Computed values

Formula, Symmetry, Case, Theory, Remark, Result
amorphous Ga2O3, -, "Ga atom (bonded to 4 O; to 5 O without the defect; 3.80 Å from the defect) at interstitial H (charge -1; as H on metal; nearest metals Ga at 1.5 Å, Ga at 2.9 Å, Ga at 2.9 Å, Ga at 3.0 Å and Ga at 3.3 Å)", LAK on r²SCAN geometries, such values missed their lab check; a learned potential made the glass; usually not the lowest form at this charge, ⁷¹Ga quadrupolar coupling constant C_Q 10.4 MHz
fcc-Rh(111) + 1 F adatom/cell, -, 100 Å² surface cell, r2SCAN meta-GGA, not checked against measurements, k∥-conserving fraction of electron reflection 0.76; fraction of electrons undergoing interband reflection 0.37
W(110) (clean surface), -, "surface W atom (bonded to H and 10 W, and to C and Hf of the adsorbate; 0.1 Å above the adsorbate-free surface's top heavy atom; one of 3 alike) beside reacted HfCp2Me2 (split into C10H10Hf (on W) and 2 × CH3 (on W)), coverage 0.88 per nm²", r²SCAN+rVV10, other products may be lower, bond length d(W-H) 2.08 Å; d_min(W–W) 2.71 Å; max. W-W bond distance 3.28 Å; d(W–C_ads) 2.46 Å; d(W–Hf_ads) 2.88 Å
NiAl, Pm-3m, "free-standing 1.49 nm diameter [111] nanowire, 74 atoms per repeat, as Al37Ni37, 300 K, current along the wire, by projection on atomic spheres", r2SCAN meta-GGA, -, relative contribution of under-coordinated atoms to the ballistic conductance 47.0 %